Pb2BO3F [P6_3/m, hexagonal]; r2SCAN; rms displacement along one axis at 298 K (Pb) 0.110 Å; rms displacement along one axis at 298 K (B) 0.104 Å; rms displacement along one axis at 298 K (O) 0.126 Å; rms displacement along one axis at 298 K (F) 0.169 Å
MoSiP3O11 [R-3c, rhombohedral]; r2SCAN+U; rms displacement along one axis at 298 K (Mo) 0.070 Å; rms displacement along one axis at 298 K (Si) 0.076 Å; rms displacement along one axis at 298 K (P) 0.077 Å; rms displacement along one axis at 298 K (O) 0.103 Å
CaC6 [R-3m, rhombohedral]; r2SCAN; rms displacement along one axis at 298 K (Ca) 0.115 Å; rms displacement along one axis at 298 K (C) 0.066 Å
Mn2Pr2O3Se2 [I4/mmm, tetragonal]; r2SCAN; rms displacement along one axis at 298 K (Pr) 0.079 Å; rms displacement along one axis at 298 K (Mn) 0.125 Å; rms displacement along one axis at 298 K (O) 0.111 Å; rms displacement along one axis at 298 K (Se) 0.098 Å
NiMgO3 [R-3, rhombohedral]; r2SCAN+U; rms displacement along one axis at 298 K (Mg) 0.068 Å; rms displacement along one axis at 298 K (Ni) 0.050 Å; rms displacement along one axis at 298 K (O) 0.066 Å
NiCu2O4 [C2/c, monoclinic]; r2SCAN+U; rms displacement along one axis at 298 K (Cu) 0.063 Å; rms displacement along one axis at 298 K (Ni) 0.078 Å; rms displacement along one axis at 298 K (O) 0.076 Å
Y2Zr2N3 [C2/m]; r2SCAN; rms displacement along one axis at 298 K (Y) 0.058 Å; rms displacement along one axis at 298 K (Zr) 0.057 Å; rms displacement along one axis at 298 K (N) 0.068 Å
full-Heusler GaNbNi2; r2SCAN; rms displacement along one axis at 298 K (Ni) 0.127 Å; rms displacement along one axis at 298 K (Nb) 0.081 Å; rms displacement along one axis at 298 K (Ga) 0.085 Å
Pd4TiZr2Sb4 [I-42m, tetragonal]; r2SCAN; rms displacement along one axis at 298 K (Zr) 0.071 Å; rms displacement along one axis at 298 K (Ti) 0.077 Å; rms displacement along one axis at 298 K (Pd) 0.078 Å; rms displacement along one axis at 298 K (Sb) 0.077 Å
MoVCrO7 [P-1, triclinic]; r2SCAN+U; rms displacement along one axis at 298 K (Cr) 0.072 Å; rms displacement along one axis at 298 K (V) 0.071 Å; rms displacement along one axis at 298 K (Mo) 0.085 Å; rms displacement along one axis at 298 K (O) 0.116 Å
MgO [Ibam]; r2SCAN; rms displacement along one axis at 298 K (Mg) 0.070 Å; rms displacement along one axis at 298 K (O) 0.071 Å
HfMg2O4 [C2/m, monoclinic]; r2SCAN; rms displacement along one axis at 298 K (Mg) 0.073 Å; rms displacement along one axis at 298 K (Hf) 0.063 Å; rms displacement along one axis at 298 K (O) 0.077 Å
ZrSeS [P3m1]; r2SCAN+rVV10; rms displacement along one axis at 298 K (Zr) 0.100 Å; rms displacement along one axis at 298 K (Se) 0.095 Å; rms displacement along one axis at 298 K (S) 0.095 Å
ScCu3Ba4O9 [Pm-3n, cubic]; r2SCAN; rms displacement along one axis at 298 K (Ba) 0.075 Å; rms displacement along one axis at 298 K (Cu) 0.067 Å; rms displacement along one axis at 298 K (Sc) 0.066 Å; rms displacement along one axis at 298 K (O) 0.086 Å
monoclinic silicon monoarsenide; r2SCAN+rVV10; rms displacement along one axis at 298 K (Si) 0.098 Å; rms displacement along one axis at 298 K (As) 0.100 Å
InMg3 [P6_3/mmc, hexagonal]; r2SCAN; rms displacement along one axis at 298 K (Mg) 0.124 Å; rms displacement along one axis at 298 K (In) 0.115 Å
BiSiF7 [P21]; r2SCAN; rms displacement along one axis at 298 K (Bi) 0.081 Å; rms displacement along one axis at 298 K (Si) 0.078 Å; rms displacement along one axis at 298 K (F) 0.124 Å
La2NHTe [I-4m2, tetragonal]; r2SCAN; rms displacement along one axis at 298 K (La) 0.080 Å; rms displacement along one axis at 298 K (N) 0.089 Å; rms displacement along one axis at 298 K (H) 0.148 Å; rms displacement along one axis at 298 K (Te) 0.097 Å
SnRuSbO6 [P42nm]; r2SCAN; rms displacement along one axis at 298 K (Sn) 0.053 Å; rms displacement along one axis at 298 K (Ru) 0.048 Å; rms displacement along one axis at 298 K (Sb) 0.050 Å; rms displacement along one axis at 298 K (O) 0.073 Å
HfNH [F-43m]; r2SCAN; rms displacement along one axis at 298 K (Hf) 0.058 Å; rms displacement along one axis at 298 K (N) 0.064 Å; rms displacement along one axis at 298 K (H) 0.126 Å
MgAg2GeTe4 [I-42m, tetragonal]; r2SCAN+rVV10; rms displacement along one axis at 298 K (Ag) 0.195 Å; rms displacement along one axis at 298 K (Mg) 0.157 Å; rms displacement along one axis at 298 K (Ge) 0.122 Å; rms displacement along one axis at 298 K (Te) 0.144 Å
tetrasodium silicate [P-1, triclinic]; r2SCAN; rms displacement along one axis at 298 K (Na) 0.111 Å; rms displacement along one axis at 298 K (Si) 0.076 Å; rms displacement along one axis at 298 K (O) 0.100 Å
xenotime-type dysprosium orthoarsenate; r2SCAN; rms displacement along one axis at 298 K (Dy) 0.064 Å; rms displacement along one axis at 298 K (As) 0.062 Å; rms displacement along one axis at 298 K (O) 0.090 Å
BaFe2P4O14 [P-1, triclinic]; r2SCAN+U; rms displacement along one axis at 298 K (Ba) 0.112 Å; rms displacement along one axis at 298 K (Fe) 0.071 Å; rms displacement along one axis at 298 K (P) 0.070 Å; rms displacement along one axis at 298 K (O) 0.092 Å